Relaxed structures from a DFT study of S on C's site at the Si core of the 30° Shockley partial in SiC (F-43m)

They can include metastable forms and reference structures, such as a clean host or a free molecule. Learned potentials proposed many of the starting structures, and made any amorphous part.

The defect in the dipole's cell (C287SSi288, charge +2), relaxed in r2SCAN:
576
Lattice="16.4965 -15.1155 0.7512 15.6266 15.1155 -0.6638 0 0 12.3218" pbc="T T T"
C 9.611 7.216 -0.27
Si 20.337 5.352 -0.168
C 20.321 7.227 -0.172
Si 11.413 7.839 -0.186
Si 22.091 7.862 -0.228
C 11.431 9.743 -0.162
C 16.851 2.198 -0.057
Si 13.27 2.821 -0.093
Si 18.61 2.836 -0.083
C 13.222 4.708 -0.142
C 18.571 4.715 -0.125
Si 15.003 5.335 -0.122
C 14.987 7.223 -0.131
Si 16.769 7.85 -0.127
C 16.773 9.737 -0.102
Si 13.236 10.367 -0.103
Si 18.552 10.362 -0.122
C 18.572 12.247 -0.069
Si 11.666 0.296 0.04
C 13.283 12.263 -0.031
Si 15.089 12.901 -0.015
C 9.974 -0.366 0.114
Si 9.987 -2.255 0.229
Si 20.604 -2.172 0.174
C 22.5 -5.36 0.322
S 24.338 -2.74 0.304
Si 24.313 -4.972 0.407
Si 8.252 -4.816 0.366
C 8.273 -2.996 0.361
C 6.463 -5.392 0.454
Si 4.71 -2.236 0.548
Si 26.459 -2.083 0.711
C 4.737 -0.339 0.659
Si 3.052 0.317 0.745
C 31.691 -0.32 0.846
Si 29.946 0.326 0.899
C 3.238 2.209 0.914
C 26.352 -0.255 0.967
Si 5.059 2.812 0.975
Si 26.53 2.904 1.138
C 5.097 4.708 1.059
C 26.546 4.768 1.169
Si 6.903 5.298 1.193
C 7.369 -0.505 1.259
C 8.785 2.141 1.317
C 24.757 2.342 1.254
C 10.526 4.695 1.33
Si 22.993 5.393 1.285
C 22.983 7.256 1.295
Si 8.718 7.819 1.26
Si 10.566 2.8 1.384
Si 21.264 2.857 1.398
C 15.902 4.711 1.426
C 21.234 4.732 1.363
Si 12.316 5.326 1.383
Si 17.675 5.342 1.415
C 12.306 7.221 1.368
C 17.657 7.224 1.407
Si 14.097 7.847 1.408
Si 19.432 7.852 1.379
C 14.11 9.741 1.437
C 19.431 9.731 1.4
C 23.087 -0.291 1.493
Si 19.585 0.33 1.549
C 14.178 2.194 1.471
C 19.513 2.208 1.462
Si 15.947 2.826 1.471
Si 15.901 10.369 1.451
C 15.941 12.259 1.514
Si 17.73 12.895 1.499
C 12.522 -0.327 1.618
C 17.839 -0.317 1.58
Si 9.001 0.264 1.571
Si 14.274 0.309 1.58
Si 24.742 0.534 1.606
C 14.404 -12.898 1.693
Si 16.191 -12.269 1.673
C 16.232 -10.381 1.732
Si 18.017 -9.757 1.743
Si 16.214 -4.72 1.738
C 16.167 -2.834 1.686
Si 12.605 -2.211 1.705
Si 17.927 -2.2 1.681
Si 12.693 -9.732 1.78
C 12.69 -7.855 1.797
C 18.03 -7.864 1.766
Si 14.463 -7.23 1.766
Si 19.813 -7.246 1.804
C 14.444 -5.347 1.752
C 19.808 -5.348 1.781
Si 10.886 -4.735 1.816
Si 21.585 -4.727 1.846
C 10.853 -2.854 1.78
C 21.529 -2.826 1.773
Si 7.36 -2.306 1.841
C 23.415 -7.898 1.923
Si 9.135 -7.245 1.897
C 9.124 -5.38 1.909
C 25.231 -5.363 1.987
Si 5.577 -4.763 2.009
C 5.591 -2.893 2.038
Si 23.206 -2.072 2.001
Si 27.052 -4.749 2.121
Si 5.8 0.269 2.115
C 27.117 -2.845 2.235
Si 28.947 -2.209 2.291
C 2.195 -0.326 2.279
Si 0.452 0.317 2.33
C 29.049 -0.318 2.424
Si 27.331 0.352 2.529
C 5.99 2.151 2.506
C 27.386 2.236 2.65
Si 25.662 5.391 2.732
Si 7.817 2.734 2.782
Si 23.891 2.958 2.824
C 7.814 4.657 2.769
C 23.877 4.802 2.813
Si 9.61 5.301 2.847
C 9.614 7.214 2.819
C 22.16 2.239 2.94
C 13.219 4.705 2.939
Si 20.339 5.355 2.911
C 14.988 7.223 2.95
C 20.323 7.232 2.907
Si 11.411 7.842 2.898
Si 22.094 7.87 2.851
C 11.425 9.745 2.922
C 11.482 2.18 2.966
C 16.853 2.199 3.022
Si 13.264 2.816 2.99
Si 18.611 2.837 2.997
C 18.572 4.718 2.954
Si 15.002 5.334 2.959
Si 16.771 7.851 2.953
C 16.779 9.74 2.979
Si 13.23 10.365 2.983
Si 18.562 10.367 2.959
C 18.604 12.258 3.01
C 15.187 -0.321 3.125
C 20.48 -0.304 3.115
Si 11.582 0.298 3.132
Si 16.935 0.315 3.106
Si 22.204 0.368 3.053
C 13.282 12.259 3.066
Si 15.08 12.899 3.074
C 17.062 -12.903 3.203
Si 18.859 -12.277 3.214
C 13.508 -2.841 3.244
C 18.837 -2.833 3.249
Si 15.263 -2.205 3.214
C 9.79 -0.345 3.216
Si 13.54 -12.255 3.255
C 13.569 -10.372 3.304
C 18.906 -10.384 3.284
Si 20.701 -9.77 3.34
Si 15.349 -9.746 3.282
C 15.354 -7.86 3.302
Si 11.801 -7.233 3.35
Si 17.132 -7.236 3.303
C 11.784 -5.358 3.341
C 17.117 -5.347 3.287
Si 13.549 -4.723 3.293
Si 18.891 -4.722 3.306
Si 9.942 -2.222 3.313
Si 20.59 -2.187 3.281
C 10.032 -7.865 3.41
C 20.72 -7.868 3.355
Si 22.512 -7.254 3.437
C 22.52 -5.334 3.401
C 24.331 -2.751 3.428
C 6.455 -5.374 3.534
Si 8.217 -4.735 3.453
Si 24.309 -4.696 3.482
C 8.179 -2.819 3.452
Si 4.772 -2.244 3.625
C 4.95 -0.35 3.715
Si 26.199 -2.167 3.757
Si 3.152 0.302 3.808
C 31.665 -0.322 3.935
Si 29.926 0.325 3.997
Si 24.781 0.534 3.965
C 3.263 2.198 3.989
Si 5.075 2.805 4.048
C 26.429 -0.31 4.052
C 5.105 4.707 4.132
Si 26.541 2.912 4.226
C 24.782 2.344 4.34
C 26.551 4.774 4.251
Si 6.906 5.309 4.268
Si 8.709 7.861 4.326
C 8.751 2.123 4.417
C 10.519 4.686 4.414
C 21.231 4.736 4.443
Si 22.991 5.397 4.372
C 12.304 7.219 4.449
C 22.982 7.258 4.374
C 14.18 2.194 4.548
C 19.507 2.211 4.542
Si 10.552 2.788 4.472
Si 15.948 2.826 4.55
Si 21.258 2.861 4.483
C 15.902 4.711 4.506
Si 12.312 5.323 4.464
Si 17.675 5.342 4.495
C 17.657 7.223 4.488
Si 14.096 7.845 4.489
Si 19.431 7.851 4.46
C 14.109 9.737 4.517
C 19.429 9.729 4.484
Si 15.9 10.367 4.53
C 23.196 -0.273 4.587
Si 14.277 0.308 4.642
Si 19.573 0.331 4.638
C 15.945 12.258 4.591
Si 17.733 12.895 4.572
C 12.53 -0.33 4.665
C 17.829 -0.316 4.664
C 14.399 -12.898 4.777
Si 16.187 -12.267 4.755
C 16.23 -10.379 4.813
Si 18.017 -9.752 4.824
C 18.031 -7.861 4.846
Si 14.464 -7.23 4.848
C 14.443 -5.347 4.835
Si 16.212 -4.72 4.82
C 10.854 -2.859 4.835
C 16.163 -2.834 4.77
C 21.568 -2.808 4.842
Si 12.605 -2.214 4.772
Si 17.921 -2.199 4.766
Si 8.928 0.257 4.823
Si 12.695 -9.73 4.862
C 12.691 -7.853 4.88
Si 19.817 -7.239 4.883
C 19.812 -5.342 4.861
Si 10.887 -4.738 4.883
Si 21.594 -4.709 4.914
Si 23.355 -2.137 4.897
C 23.417 -7.889 4.999
Si 9.135 -7.247 4.958
C 9.125 -5.383 4.955
C 25.22 -5.332 5.046
Si 5.574 -4.768 5.101
Si 7.338 -2.298 5.103
Si 27.029 -4.731 5.205
C 5.579 -2.902 5.151
C 27.066 -2.836 5.292
C 2.208 -0.324 5.324
Si 28.892 -2.206 5.362
Si 0.46 0.317 5.387
Si 5.723 0.288 5.368
C 29.012 -0.314 5.522
Si 27.263 0.345 5.612
C 5.957 2.176 5.604
C 7.341 -0.491 5.683
C 27.38 2.233 5.734
C 7.808 4.669 5.849
Si 25.656 5.394 5.812
Si 7.798 2.752 5.872
Si 23.893 2.915 5.891
C 23.879 4.781 5.888
Si 9.606 5.313 5.923
C 9.609 7.227 5.889
Si 22.091 7.863 5.932
C 11.5 2.181 6.044
C 22.157 2.232 6.009
C 13.223 4.708 6.019
C 18.569 4.717 6.035
Si 15.004 5.335 6.039
Si 20.336 5.355 5.992
C 14.988 7.222 6.031
C 20.32 7.229 5.988
Si 11.408 7.848 5.975
Si 16.769 7.85 6.034
C 11.424 9.748 5.998
Si 18.553 10.362 6.039
Si 22.243 0.357 6.091
C 16.849 2.199 6.103
Si 13.271 2.822 6.069
Si 18.608 2.838 6.077
C 16.774 9.735 6.06
Si 13.226 10.368 6.058
C 18.574 12.246 6.092
C 13.272 12.261 6.131
Si 15.078 12.899 6.147
C 15.168 -0.32 6.208
C 20.495 -0.299 6.174
Si 11.666 0.296 6.2
Si 16.923 0.315 6.187
C 17.066 -12.904 6.277
Si 13.533 -12.26 6.339
Si 18.864 -12.277 6.288
C 13.495 -2.837 6.325
C 18.847 -2.829 6.323
Si 15.253 -2.204 6.294
Si 20.612 -2.181 6.33
C 9.974 -0.366 6.275
C 13.568 -10.375 6.386
C 18.908 -10.385 6.359
Si 20.703 -9.772 6.416
Si 15.348 -9.748 6.363
C 15.355 -7.861 6.383
C 20.721 -7.869 6.434
Si 11.796 -7.229 6.431
Si 17.133 -7.235 6.382
C 11.775 -5.351 6.422
C 17.119 -5.347 6.367
Si 13.543 -4.721 6.374
Si 18.893 -4.719 6.382
Si 9.987 -2.255 6.389
C 10.022 -7.852 6.491
Si 22.513 -7.249 6.511
C 22.519 -5.333 6.479
Si 8.252 -4.815 6.527
Si 24.312 -4.69 6.549
C 8.273 -2.996 6.521
C 24.325 -2.763 6.485
C 6.463 -5.391 6.614
Si 4.711 -2.235 6.71
Si 26.157 -2.169 6.821
C 4.739 -0.339 6.82
Si 3.054 0.318 6.906
C 31.688 -0.321 7.007
C 26.306 -0.285 7.117
Si 29.938 0.322 7.061
C 3.239 2.21 7.076
Si 5.06 2.816 7.136
C 5.099 4.712 7.219
Si 26.525 2.902 7.297
C 26.544 4.768 7.33
C 7.37 -0.504 7.42
C 24.751 2.352 7.413
Si 6.904 5.31 7.35
Si 22.992 5.395 7.445
Si 8.709 7.862 7.4
C 8.786 2.142 7.477
Si 10.566 2.801 7.544
C 10.527 4.696 7.487
C 21.232 4.736 7.521
Si 12.315 5.328 7.542
C 12.306 7.224 7.527
C 22.982 7.258 7.455
Si 19.433 7.852 7.54
C 23.083 -0.299 7.634
C 14.178 2.194 7.632
C 19.509 2.211 7.619
Si 15.947 2.826 7.632
Si 21.26 2.861 7.551
C 15.902 4.711 7.587
Si 17.675 5.342 7.576
C 17.658 7.224 7.569
Si 14.097 7.848 7.567
C 14.108 9.74 7.595
C 19.432 9.731 7.561
Si 15.899 10.368 7.61
C 17.834 -0.316 7.737
Si 9.002 0.264 7.731
Si 14.274 0.309 7.741
Si 19.58 0.331 7.697
Si 24.729 0.536 7.737
C 15.941 12.258 7.671
Si 17.729 12.894 7.658
Si 16.19 -12.27 7.834
C 16.162 -2.835 7.845
Si 17.92 -2.2 7.834
C 12.522 -0.327 7.779
C 14.404 -12.901 7.855
C 16.232 -10.381 7.892
Si 18.018 -9.756 7.904
Si 12.691 -9.733 7.94
C 18.031 -7.864 7.926
Si 14.463 -7.231 7.926
C 14.443 -5.348 7.913
C 19.807 -5.347 7.94
Si 16.212 -4.72 7.897
C 10.853 -2.854 7.941
C 21.544 -2.82 7.913
Si 12.605 -2.211 7.866
Si 23.313 -2.147 7.894
C 12.69 -7.856 7.958
Si 19.815 -7.243 7.96
Si 10.886 -4.735 7.977
Si 21.586 -4.716 7.982
Si 7.36 -2.305 8.002
C 23.416 -7.889 8.08
Si 9.134 -7.244 8.057
C 9.124 -5.379 8.07
C 25.221 -5.332 8.127
Si 5.578 -4.764 8.17
C 5.592 -2.893 8.199
Si 27.03 -4.729 8.277
Si 5.801 0.27 8.275
C 27.066 -2.833 8.36
Si 28.895 -2.212 8.426
C 2.194 -0.326 8.439
Si 0.451 0.317 8.488
C 29.032 -0.32 8.579
Si 27.304 0.333 8.663
C 5.99 2.151 8.666
C 27.378 2.228 8.807
Si 7.817 2.735 8.941
C 7.814 4.658 8.926
Si 25.66 5.392 8.891
Si 23.887 2.961 8.978
C 23.875 4.805 8.974
Si 9.61 5.303 8.999
C 9.614 7.215 8.961
Si 22.094 7.869 9.013
C 11.482 2.18 9.126
C 22.155 2.243 9.089
C 13.219 4.705 9.099
C 18.572 4.717 9.115
Si 15.002 5.334 9.12
Si 20.34 5.354 9.072
C 14.988 7.223 9.11
C 20.323 7.231 9.069
Si 11.41 7.846 9.053
Si 16.771 7.851 9.114
C 16.779 9.74 9.139
C 11.422 9.75 9.078
Si 13.227 10.367 9.136
Si 18.562 10.367 9.119
Si 22.191 0.372 9.159
C 16.853 2.199 9.183
Si 13.264 2.816 9.151
Si 18.612 2.837 9.156
C 13.275 12.261 9.203
C 18.604 12.258 9.169
Si 15.076 12.899 9.223
C 15.187 -0.321 9.287
C 20.471 -0.302 9.264
Si 11.582 0.298 9.293
Si 16.935 0.315 9.266
C 17.062 -12.904 9.363
Si 13.533 -12.26 9.413
Si 18.859 -12.277 9.374
C 18.905 -10.385 9.445
Si 15.347 -9.748 9.442
C 17.116 -5.348 9.448
C 13.507 -2.841 9.405
C 18.83 -2.834 9.399
Si 15.263 -2.205 9.375
Si 20.574 -2.183 9.383
C 9.79 -0.346 9.376
C 13.567 -10.374 9.464
Si 20.701 -9.77 9.499
C 15.353 -7.861 9.463
C 20.72 -7.868 9.516
Si 11.801 -7.233 9.51
Si 17.131 -7.237 9.462
C 11.784 -5.358 9.502
Si 13.549 -4.723 9.454
Si 18.889 -4.723 9.46
C 24.326 -2.751 9.539
Si 9.943 -2.222 9.475
C 10.031 -7.864 9.57
Si 22.512 -7.254 9.589
C 22.517 -5.333 9.556
Si 8.217 -4.735 9.614
Si 24.304 -4.694 9.615
C 8.179 -2.819 9.614
C 6.456 -5.374 9.696
Si 4.772 -2.244 9.785
Si 26.193 -2.165 9.891
C 4.95 -0.351 9.876
Si 3.152 0.301 9.968
C 31.662 -0.322 10.091
Si 29.921 0.326 10.144
Si 24.776 0.544 10.095
C 3.262 2.196 10.149
C 26.417 -0.309 10.214
Si 5.074 2.802 10.208
C 5.103 4.703 10.292
Si 26.537 2.913 10.378
C 26.549 4.775 10.41
Si 6.905 5.298 10.426
C 24.777 2.345 10.498
Si 22.991 5.395 10.534
C 22.982 7.257 10.536
Si 8.718 7.823 10.47
C 8.751 2.122 10.577
Si 10.552 2.787 10.632
Si 21.26 2.857 10.641
C 10.518 4.686 10.571
C 21.233 4.732 10.605
Si 12.312 5.322 10.623
C 12.303 7.219 10.607
C 17.657 7.223 10.649
Si 14.096 7.846 10.647
Si 19.432 7.85 10.621
C 19.429 9.728 10.645
C 23.164 -0.227 10.717
C 14.181 2.194 10.71
C 19.509 2.209 10.703
Si 15.948 2.826 10.711
C 15.903 4.71 10.667
Si 17.676 5.341 10.656
C 14.109 9.74 10.674
Si 15.901 10.368 10.688
C 15.942 12.259 10.745
Si 17.732 12.895 10.73
Si 23.178 -2.045 10.752
C 12.53 -0.33 10.826
C 17.831 -0.317 10.825
Si 14.278 0.308 10.803
Si 19.573 0.33 10.792
C 14.397 -12.899 10.935
Si 16.185 -12.268 10.914
C 16.165 -2.835 10.931
Si 12.605 -2.214 10.933
Si 17.923 -2.199 10.923
C 16.229 -10.379 10.973
Si 18.015 -9.754 10.984
Si 12.694 -9.73 11.021
C 12.691 -7.853 11.041
C 18.029 -7.862 11.006
Si 14.464 -7.23 11.008
Si 19.813 -7.244 11.04
C 14.444 -5.347 10.996
C 19.811 -5.344 11.022
Si 10.887 -4.738 11.044
Si 16.213 -4.72 10.981
C 10.854 -2.859 10.996
C 21.523 -2.812 10.978
Si 8.928 0.256 10.983
Si 9.135 -7.247 11.119
C 9.125 -5.383 11.116
Si 21.588 -4.722 11.054
C 23.415 -7.898 11.158
C 25.23 -5.358 11.195
Si 5.574 -4.769 11.262
C 5.578 -2.902 11.312
Si 7.337 -2.299 11.263
Si 27.046 -4.742 11.367
C 27.091 -2.832 11.446
Si 28.93 -2.203 11.502
C 2.206 -0.324 11.483
Si 0.459 0.317 11.544
Si 5.722 0.286 11.529
C 29.018 -0.311 11.679
Si 27.277 0.369 11.75
C 7.341 -0.492 11.844
C 5.957 2.174 11.765
C 27.382 2.244 11.889
Si 7.797 2.748 12.033
C 7.808 4.664 12.01
Si 25.656 5.393 11.972
Si 23.896 2.911 12.053
C 23.88 4.777 12.051
Si 9.607 5.302 12.084
C 11.499 2.182 12.205
C 22.16 2.228 12.175
C 20.495 -0.3 12.338
Si 16.926 0.314 12.349
Si 22.234 0.359 12.26
C 17.064 -12.904 12.437
Si 18.862 -12.28 12.448
C 15.171 -0.32 12.37
Si 13.537 -12.256 12.496
C 13.569 -10.372 12.546
C 18.904 -10.388 12.52
Si 15.349 -9.747 12.523
C 15.355 -7.86 12.544
Si 17.133 -7.235 12.544
C 17.12 -5.346 12.528
Si 13.543 -4.721 12.535
Si 18.894 -4.72 12.545
C 13.497 -2.837 12.486
C 18.851 -2.83 12.486
Si 15.257 -2.204 12.456
Si 20.699 -9.783 12.576
C 20.711 -7.881 12.595
Si 11.797 -7.229 12.592
C 11.775 -5.351 12.583
C 10.022 -7.853 12.652
Si 22.497 -7.292 12.674
